Computed values

DFT (PBE) run on Sc2PtZn (space group Fm-3m) (remark: without LO-TO splitting) finished: ω_max(Γ) = 229 cm-1
PBEsol+SOC run on PtPdSi2 (space group Pmc21) finished: N(E) within ~0.2 eV of EF = 0.249 states/eV per atom
PBE0@PBE run on Bi1 Li1 O3 (space group No. 167), +1% biaxial strain in the (0001) plane finished: computed lowest direct bandgap = 2.119 eV [lab value: unstrained Bi1 Li1 O3 (Pccn): band gap = 1.63 eV]
DFT (PBEsol) run on V2NbN3 (space group P-6) finished: N(E) within ~0.2 eV of EF = 0.281 states/eV per atom